Computed values

1. Cd-site-doped CdTe (F-43m) with 9.0×10²⁰ In atoms per cm³ (6.25% of that sublattice), neutral dopant in a periodic supercell, lattice parameters fixed at undoped r2SCAN+rVV10 values, -43m site symmetry: r²SCAN (remark: not checked against measurements) mean bond distance between the indium atom and its first neighbours 2.937 Å, displacement Δr of In relative to the host lattice site 0.00 Å, total magnetic moment per dopant 0.93 μ_B, average distance from the original host atom to its nearest neighbors before substitution 2.822 Å
2. In-substituted Zn2SnO4 (P4122) (3.12% Zn-site substitution, [In] = 7.7×10²⁰ cm⁻³), q = 0 dopants repeated periodically, site bonded to 6 O, r2SCAN lattice constants of the undoped host, site point group 2: r²SCAN (remark: not checked against measurements; another form is close in energy, and other methods may prefer it) mean bond distance between the indium atom and its first neighbours 2.159 Å, minimum nearest-neighbour distance of In 2.113 Å, maximum nearest-neighbour distance of In 2.213 Å, displacement Δr of In relative to the host lattice site 0.00 Å, average distance from the original host atom to its nearest neighbors before substitution 2.123 Å, average linear lattice strain if the cell were allowed to relax 0.305 %